Q: What does DFT-PBEsol give for Mg3ZnGe2O8 (space group R-3m)?
A: The frequency of the lowest Γ-point optical mode (negative values denote imaginary frequencies) is 138.9 cm^-1, the average electronic part of the relative permittivity is 3.745, the direction-averaged n(0) is 1.935 and the birefringence n$_∥$ − n$_⊥$ relative to the optic axis is -0.042.

Task: estimate the DFT-PBEsol result for Mn$_3$Pt$_2$ (space group P4/mmm, #123) (-1% uniaxial strain along [100]) (remark: not the ground state; doubtful).
Answer: frequency of the lowest Γ-point optical mode (negative values denote imaginary frequencies) 49.92 cm^-1

Task: estimate the DFT-PBEsol result for SrPbCdO$_2$Br$_2$ (space group Cm, #8).
Answer: frequency of the lowest Γ-point optical mode (negative values denote imaginary frequencies) 58.72 cm^-1, average electronic part of the relative permittivity 4.801 and direction-averaged n(0) 2.191

Q: What does r²SCAN+D3(BJ)-ATM give for ordered BeCd$_{0.5}$Zn$_{0.5}$Se$_2$ (space group P3m1, #156)?
A: The frequency of the lowest Γ-point optical mode (negative values denote imaginary frequencies) is 33.24 cm^-1, the average electronic part of the relative permittivity is 6.030 and the direction-averaged n(0) is 2.456.

Q: What does DFT-r2SCAN give for B2 RhAl (space group Pm$\bar{3}$m, #221) (+2% biaxial strain in the (111) plane, other dimensions held)?
A: The frequency of the lowest Γ-point optical mode (negative values denote imaginary frequencies) is 255.0 cm^-1.

Task: estimate the MACE-MPA-0 (machine-learned potential) result for MgBiO$_3$ (space group R$\bar{3}$, #148) (+2% biaxial strain in the (10-10) plane, other dimensions held).
Answer: frequency of the lowest Γ-point optical mode (negative values denote imaginary frequencies) 87.74 cm^-1

Q: What does DFT-PBEsol give for ordered Na$_{1.5}$Li$_{0.5}$Te (space group P$\bar{4}$m2, #115)?
A: The frequency of the lowest Γ-point optical mode (negative values denote imaginary frequencies) is 61.58 cm^-1, the average electronic part of the relative permittivity is 4.509, the lattice thermal conductivity (κ$_{xx}$ + κ$_{yy}$ + κ$_{zz}$)/3 at 300 K is 1.488 W/(m·K), the κ$_L$ perpendicular to c at 300 K is 1.536 W/(m·K), the c-axis κ$_{lat}$ at 300 K is 1.393 W/(m·K) and the isotopically pure lattice thermal conductivity κ$_{pure}$ at 300 K, averaged over x, y and z is 1.496 W/(m·K).

Task: estimate the PET-OMat-S (machine-learned potential) result for Sn$_4$PbS$_2$Se$_3$ (space group Imm2, #44) (at 2 GPa).
Answer: frequency of the lowest Γ-point optical mode (negative values denote imaginary frequencies) -63.65 cm^-1

Q: What does PET-OMat-S (machine-learned potential) give for rhombohedral ScCuO$_2$?
A: The frequency of the lowest Γ-point optical mode (negative values denote imaginary frequencies) is 130.6 cm^-1.

Task: estimate the DFT-PBEsol result for V$_6$ZnSb (space group Pm$\bar{3}$, #200).
Answer: frequency of the lowest Γ-point optical mode (negative values denote imaginary frequencies) 108.3 cm^-1

Q: What does DFT-PBEsol give for Ti$_3$Ta$_3$C$_2$N$_4$ (space group P3m1, #156)?
A: The frequency of the lowest Γ-point optical mode (negative values denote imaginary frequencies) is 79.05 cm^-1.

Q: What does DFT-PBEsol give for SrPdF$_6$ (space group Fm$\bar{3}$m, #225)?
A: The frequency of the lowest Γ-point optical mode (negative values denote imaginary frequencies) is -38.46 cm^-1, the average electronic part of the relative permittivity is 2.272, the direction-averaged n(0) is 1.507 and the birefringence n$_∥$ − n$_⊥$ relative to the optic axis is 0.000.

Task: estimate the DFT-HSE06 result for NbV$_2$C$_2$ (space group R$\bar{3}$m, #166).
Answer: frequency of the lowest Γ-point optical mode (negative values denote imaginary frequencies) 162.0 cm^-1

Task: estimate the SG4 result for L12 HfPt3 (space group Pm-3m) (-0.75% biaxial strain in the (001) plane).
Answer: frequency of the lowest Γ-point optical mode (negative values denote imaginary frequencies) 119.2 cm^-1

Q: What does DFT-r2SCAN give for cooperite (PtS) (-2.4% biaxial strain in the (110) plane, other dimensions held)?
A: The frequency of the lowest Γ-point optical mode (negative values denote imaginary frequencies) is 111.7 cm^-1.

Q: What does DFT-r2SCAN give for CaTe (space group Pmmn)?
A: The frequency of the lowest Γ-point optical mode (negative values denote imaginary frequencies) is 20.99 cm^-1.